DFT results

We ran rev-vdW-DF2 on CH₃N* → CH₃* + N* on C49 TiSi₂(021) (Si-terminated, a < c < b setting) (remark: this method missed its lab check) and found that its barrier height from the adsorbed reactant to the transition state is 1.84 eV.